TiCrO5 (Pnma, no. 62) by r2SCAN -> volume 13.6 Å³/atom
rock-salt GaN (Fm-3m) by HSE06 -> calculated least direct gap 4.22 eV, density 7.46 g/cm³, energy above competing phases 476 meV/atom; vs observed: GaN (P63mc): band gap = 3.45 eV (298 K, direct); GaN (wurtzite, P63mc): density = 6.1 g/cm³ (300 K)
Zr2KN3 (I4/mmm, no. 139), missing N atom (v(N)) by a hydrogen-like model (on r2SCAN's band mass) (remark: a hydrogen-like estimate) -> defect's donor level, below the conduction-band bottom 0.01 eV
Sr6Cu7Mn4O10S6 (Cmm2), element: Cu, temperature: 600, vacancies: 0 by PET-OMat corrected by r2SCAN, by classical dynamics -> log tracer diffusion coefficient of Cu (or its upper limit) at 600 K in the perfect crystal -5.64 log₁₀ of cm²/s, activation energy of Cu's diffusion in the perfect crystal, in dynamics under a potential corrected by DFT 0.21 eV